Calculated properties

Q: What does r2SCAN+rVV10 give for restructured clean m-ZrO2(001) after adsorption of 11.2 HBr molecules per nm² (1.07 nm² cell) (remark: a rebuilt layer, which a real surface needn't reach)?
A: The mean Bader charge before the modification (lifted surface Zr bonded to 6 Br of the added atoms) is 2.60 e and the mean Bader charge after the modification (lifted surface Zr bonded to 6 Br of the added atoms) is 2.25 e.